Computed values

## Ta2Pt (I4/mmm), (001) surface, 12.7 Å film
r2SCAN results
mean NN distance: 2.825 Å
film thickness (nucleus to nucleus): 10.41 Å
shortest interatomic distance d_min: 2.825 Å

## Zr₂TiVC₄ (R3m, No. 160), (112̄0) face, 4.7 Å thick
r2SCAN results
mean NN distance: 2.109 Å
film thickness (nucleus to nucleus): 3.250 Å
shortest interatomic distance d_min: 1.947 Å

## Lu₂CAt₂ (P3̄m1, No. 164), atomically thin sheet, N = 2 layers
HSE06+D3 results
mean NN distance: 2.775 Å
thickness d from the bottommost to the topmost atom: 17.69 Å
average layer-to-layer distance: 10.74 Å

## Sc₃C (R3̄m, No. 166), (112̄0) face, 9.8 Å thick
r2SCAN results
mean NN distance: 2.394 Å
film thickness (nucleus to nucleus): 8.194 Å
shortest interatomic distance d_min: 2.107 Å

## Fe₃Ga, (101̄0)-oriented slab, ~13 Å thick, outermost Fe replaced by Ni
PBEsol results
mean NN distance: 2.456 Å
thickness d from the bottommost to the topmost atom: 11.82 Å
minimum distance d_min from a substitution site to any atom in the rest of the slab: 2.392 Å

## TaAu₄ (I4/mmm, No. 139), (110) face, 6.2 Å thick
r2SCAN results
mean NN distance: 2.817 Å
film thickness (nucleus to nucleus): 4.219 Å
shortest interatomic distance d_min: 2.746 Å

## CsRbAgAuSSe (P1, No. 1)
HSE06 results
mean NN distance: 2.727 Å
Ag–neighbour distance averaged over the 4 closest atoms: 2.653 Å
Au–neighbour distance averaged over the 4 closest atoms: 2.623 Å

## ScZrP2 (P4/mmm), (110) surface, 10.5 Å film
r2SCAN results
mean NN distance: 2.575 Å
film thickness (nucleus to nucleus): 8.137 Å
shortest interatomic distance d_min: 2.480 Å

## Rb₂RuCl₄Br₂ (I4/mmm, No. 139), (100) face, 14.2 Å thick
r2SCAN results
mean NN distance: 2.627 Å
film thickness (nucleus to nucleus): 14.07 Å
shortest interatomic distance d_min: 2.314 Å

## Ca₂O₂Cl₃ (C2/m, No. 12), (010) face, 4.0 Å thick
r2SCAN results
mean NN distance: 2.181 Å
film thickness (nucleus to nucleus): 4.548 Å
shortest interatomic distance d_min: 1.352 Å

## InGa3N2As2 (R3m), (11-20) surface, 5.4 Å film
PBEsol results
mean NN distance: 2.152 Å
film thickness (nucleus to nucleus): 4.948 Å
shortest interatomic distance d_min: 1.877 Å

## BaSr₈Ca₄ (I4/m, No. 87), (100) face, 14.8 Å thick
r2SCAN results
mean NN distance: 4.069 Å
film thickness (nucleus to nucleus): 14.34 Å
shortest interatomic distance d_min: 3.958 Å

## GaNbO₄ (P2/c, No. 13), (010) face, 5.6 Å thick
HSE06 results
mean NN distance: 1.850 Å
film thickness (nucleus to nucleus): 4.334 Å
shortest interatomic distance d_min: 1.839 Å

## RuB (P-6m2), (11-20) surface, 9.9 Å film
r2SCAN results
mean NN distance: 2.113 Å
film thickness (nucleus to nucleus): 8.485 Å
shortest interatomic distance d_min: 2.018 Å

## ordered ZnS₀.₆Se₀.₄ (Imm2, No. 44), (100) face, 7.7 Å thick
r2SCAN results
mean NN distance: 2.305 Å
film thickness (nucleus to nucleus): 6.392 Å
shortest interatomic distance d_min: 2.256 Å

## In₂GeSTe₂ (I4mm, No. 107), (110) face, 5.9 Å thick
r2SCAN results
mean NN distance: 2.694 Å
film thickness (nucleus to nucleus): 3.593 Å
shortest interatomic distance d_min: 2.435 Å